First-principles data

## reaction Cu(hfac)(cod)* → Cu(cyclo[CCH2CH2CHCHCH2CH2CH])(hfac)* + H* on Al-terminated θ-CuAl2(001), cod: 1,5-cyclooctadiene, hfac: hexafluoroacetylacetonate
harmonic transition-state theory on optB88-vdW//rev-vdW-DF2 results
remark: the same calculation in rev-vdW-DF2 missed its lab check on barriers; a bond is so stretched that an adsorbate may be little more than its pieces; a lower path, on which other bonds change too, may exist; it probably has a faster way to split
log10 of the forward rate coefficient in s⁻¹ at 200 °C: -1.5
log10 of the forward rate coefficient in s⁻¹ at 300 °C: 1.0
log10 of the forward rate coefficient in s⁻¹ at 400 °C: 2.7

## the gas-phase abstraction Rh(EtCp)(cod) + H → Rh(cyclo[C(CH2CH2)CHCHCHCH])(cod) + H2, cod: 1,5-cyclooctadiene
PW6B95-D3(BJ)//ωB97X-D3(BJ) results
remark: the same calculation in ωB97M-V missed its lab check on transition metals' reaction enthalpies
ΔH_rxn at 298 K: -9.9 kJ/mol

## first intermediate in the aqueous cleavage of the Si-H bond of Si(SiH3)3-H (a cluster model of silicon) by OH⁻, 2 further explicit waters, etchant at 1 mol/L, associative path; at this point: adduct
B3LYP-D4/C-PCM results
Si-H bond distance (bond to the leaving group): 1.498 Å
d(Si–O) of the new bond: 1.847 Å
bond angle between the newly attached and departing groups: 92 °

## hydroxylated monoclinic HfO2(-111), with 2.3 terminal OH and 2.3 bridging OH per nm², reaction O-H* + GaCl3 → O-GaCl2* + HCl (first ligand exchange), 1.31 nm² cell
RPBE//r2SCAN+rVV10 results
remark: not checked against measurements
adsorption energy E_ads of the reactant (negative = exothermic): -1.09 eV
E_rxn (non-interacting reactants to non-interacting products): -0.39 eV
reaction energy ΔE from non-interacting reactants to adsorbed products, desorption not included: -0.26 eV
desorption energy of the gaseous byproduct: -0.13 eV